gas-phase dissociative electron attachment e⁻ + CuCl(CNMe) → Cu(CNMe) + Cl⁻, CNMe: methyl isocyanide by CCSD(T)//ωB97X-D3(BJ) (remark: not checked against measurements) => thermochemical onset at 0 K 1.82 eV
gas-phase dissociative electron attachment e⁻ + GeMe2F → GeMe2 + F⁻ by B2GP-PLYP-D3(BJ)//ωB97X-D3(BJ) (remark: not checked against measurements; a structure keeps a stray imaginary mode) => thermochemical onset at 0 K 1.02 eV
the gas-phase dissociative ionization e⁻ + NiPr2 → NiPr + iPr⁺ + 2 e⁻, parent molecule: diisopropylaminyl radical by B2GP-PLYP-D3(BJ)//ωB97X-D3(BJ) (remark: not checked against measurements) => thermochemical onset at 0 K 10.33 eV
the gas-phase dissociative electron attachment e⁻ + VO2Br → VO2 + Br⁻ by ωB97M-V//ωB97X-D3(BJ) (remark: not checked against measurements; unsure, as CCSD(T) disagrees) => thermochemical onset at 0 K 0.16 eV
the gas-phase dissociative ionization e⁻ + InF(NH2)2 → In(NH2)2 + F⁺ + 2 e⁻ by PBE0-D3(BJ)//ωB97X-D3(BJ) (remark: not checked against measurements) => thermochemical onset at 0 K 22.16 eV
gas-phase dissociative ionization e⁻ + V(OMe)3 → V(OMe)2⁺ + OCH3 + 2 e⁻ by ωB97M-V//ωB97X-D3(BJ) (remark: not checked against measurements) => thermochemical onset at 0 K 10.42 eV
the gas-phase dissociative ionization e⁻ + HfCl(OMe)2 → HfCl(OMe)⁺ + OCH3 + 2 e⁻ by PBE0-D3(BJ)//ωB97X-D3(BJ) (remark: not checked against measurements) => thermochemical onset at 0 K 11.70 eV
electron-impact cracking of TaCl$_{2}$(OH) gas to TaCl(OH)⁺ + Cl + 2e⁻ by B2GP-PLYP-D3(BJ)//ωB97X-D3(BJ) (remark: not checked against measurements; a ground state's spin is unsure) => thermochemical onset at 0 K 12.16 eV